r²SCAN with semicore states run on InGaZnO4 in a low-density amorphous state at 4.75 g/cm³, O atom (bonded to 1 Ga and 2 Zn at 1.87 to 1.98 Å), pristine, quenched model 4 (remark: such values missed their lab check; a learned potential made the glass) finished: C_Q (e²qQ/h) of ¹⁷O = 4.46 MHz
r²SCAN+rVV10 run on a-SiO2 with a surface OH coverage of 4.1 per nm², tris(dimethylamino)(methyl)silane adsorbed, 1.45 nm² surface unit cell (remark: one patch of a glass that a learned potential made; the slab has a lower form) finished: shortest distance from the molecule's N to the surface's H = 1.64 Å, net molecular charge in the adsorbed state (Bader partitioning) = 0.17 e
transition-state theory on ωB97M-V//r²SCAN+rVV10 run on m-HfO2(-111) surface with mixed hydroxylation, 2.3 bridging and 2.3 terminal OH per nm², reaction O-H* + RuCp2 → O-Ru(C5H5)* + CpH (first ligand exchange), surface cell area 1.31 nm² (remark: r2SCAN+rVV10 missed its lab check on barriers; the products lie above the transition state; the reference surface relaxed to a lower form) finished: log k (base 10, s⁻¹) referenced to the adsorbed state, T = 100 °C = -16.5, log k (base 10, s⁻¹) referenced to the adsorbed state, T = 200 °C = -10.3, log k (base 10, s⁻¹) referenced to the adsorbed state, T = 300 °C = -6.3, log k (base 10, s⁻¹) referenced to the adsorbed state, T = 400 °C = -3.5
RPBE ΔSCF on r²SCAN+rVV10 geometries run on pristine ruthenium (0001) substrate, C atom (bonded to H, 2 C and Zr; one of 5 alike) of intact adsorbed ZrCp(NMe2)3, surface concentration Γ = 0.99 nm⁻² (remark: not checked against measurements; the hole is probably overscreened in this small cell; a charge-transfer final state, so the main line may lie higher) finished: core-level C 1s binding-energy shift (relative to C bonded to H, 2 C and Zr in gaseous ZrCp(NMe2)3, after adding the adsorbate-free surface's work function) = 0.20 eV
r²SCAN run on diamond cubic silicon, H_i–Pd_Si complex, charge -1, C1 but nearly Cs symmetry, local vibrational mode: the only one, mainly a stretch of Pd-H (remark: the structure may be metastable in r2SCAN; the ground state's spin is unsure) finished: 1D anharmonic fundamental frequency along this mode = 1766 cm⁻¹, first-overtone band position including anharmonicity = 3450 cm⁻¹, anharmonic v = 0 → 1 transition wavenumber on deuteration (H → D) = 1270 cm⁻¹, hydrogen-to-deuterium ratio of anharmonic vibrational wavenumbers = 1.390, relative anharmonic shift from the harmonic wavenumber = -4.2 %